Compound & Space group & Case & Theory & Remark & Result \\
\hline
Zr adatom on Au(100) & - & - & transition-state theory on PBEsol with r²SCAN+rVV10's prefactor & the same calculation in r2SCAN+rVV10 missed its lab check on barriers; the adatom is metastable, as it's lower once it enters or rearranges the surface & rate per path of hopping in the easiest direction (25 °C) 8.9e-12 s⁻¹; rate per path of hopping in the easiest direction (100 °C) 5.1e-07 s⁻¹; rate per path of hopping in the easiest direction (250 °C) 0.13 s⁻¹; rate per path of hopping in the easiest direction (400 °C) 140 s⁻¹ \\
bare Rh(111) slab & - & surface Rh atom (bonded to 9 Rh, and to C of the adsorbate; 0.1 Å above the adsorbate-free surface's top heavy atom) beside reacted RuCp2 (split into C5H5Ru (on Rh) and C5H5 (on Rh)), coverage 1.01 per nm² & r²SCAN+rVV10 & other products may be lower & shortest bond length Rh-Rh 2.58 Å; longest bond length Rh-Rh 2.74 Å; bond length Rh-C (to the adsorbate) 2.11 Å \\
cadmium-doped wurtzite ZnO (8.33% of cation sites) & - & (0001) film at +1% biaxial strain, one quasi-random Zn44Cd4O48 cell, lowest unconstrained path found for polarization reversal in 48 formula units & LDA & not checked against measurements & switching barrier 60.2 meV per formula unit \\
α-cristobalite SiO$_2$(101) with 4.9 Q3 silanols (single Si-OH) per nm² & - & reaction O-As(OEt)2* + Sb(SiMe3)3 → O-As(OEt)(Sb(SiMe3)2)* + SiMe3(OEt) (ligand swap with a co-reactant; following O-H* + As(OEt)3 → O-As(OEt)2* + EtOH; the grafted As is bonded to one O of the surface), 1.63 nm² cell & r²SCAN+rVV10 & - & As-Sb distance at the transition state (a bond that the reaction forms) 3.49 Å; Si-O distance at the transition state (a bond that the reaction forms) 1.92 Å; Sb-Si distance at the transition state (a bond that the reaction breaks) 3.15 Å; As-O distance at the transition state (a bond that the reaction breaks) 1.90 Å; lower bound on the transition state's imaginary frequency 62 cm-1 \\
clausthalite (PbSe) & - & point defect Pd$_{\mathrm{i}}$, in the growth that favours it most, with chemical potentials relative to the elements of -0.19 eV for Pd & r²SCAN+rVV10 with HSE06 band edges & a lower state may be missing; not checked against measurements & formation energy with Fermi level at valence band top (charge +2) 1.50 eV; formation energy with Fermi level at valence band top (charge 0) 1.01 eV; formation energy with Fermi level in mid gap 1.01 eV \\
clean rutile TiO$_2$(110) & - & ordered monolayer of the alcohol C18H38O (R-OH → RO* + H*, R = octadecyl, H* on a surface anion) & BEEF-vdW on rev-vdW-DF2 geometries & not checked against measurements; sensitive to the slab's thickness; a small difference, which magnifies errors; at one density or more, protons moved, so the layer isn't quite the equation's product & reaction energy per added molecule (on going from 2.61 to 3.49 per nm², negative if favourable) -1.8 eV \\
NbC & Fm-3m & Y on Nb's site, rich limits set by the pure elements or spontaneous vacancies, ignoring other compounds & optB86b-vdW on r²SCAN geometries & not checked against measurements & solution energy (Nb-rich, Y from bulk Y) -0.50 eV; solution energy (C-rich, Y from bulk Y) -0.63 eV \\
amorphous InGaZnO4 & - & one Ar atom, at one cell's bottleneck, centred 1.95 Å from the nearest atom of the undisturbed glass, closest contact Ar to O 2.51 Å, at the transition state & r²SCAN+rVV10 & a learned potential made the glass; bonds of the glass change; the gas only turns or shifts at the saddle; the barrier is only a lower bound for its path; a lower path may be missing; the top is approximate, as no saddle converged & harmonic wavenumber of the guest with the glass held still (highest mode) 300 cm-1; harmonic wavenumber of the guest with the glass held still (2nd highest mode) 280 cm-1 \\